According to rev-vdW-DF2, Mo(CH2CHCH2)Cp(CO)2 adsorbed on Mo(321) precovered with 10.8 H per nm² (1.67 nm² cell) (remark: an adsorbate's ring lies on the surface, and has nearly left its metal) has a shortest bond from adsorbate Mo to surface Mo of 2.56 Å, a shortest bond from adsorbate C to surface Mo of 2.10 Å, a shortest bond from adsorbate H to surface Mo of 1.94 Å, a shortest bond from adsorbate O to surface Mo of 2.14 Å, a C-H bond length within the adsorbate of 1.20 Å and a longest Mo-C bond length within the adsorbate of 2.58 Å.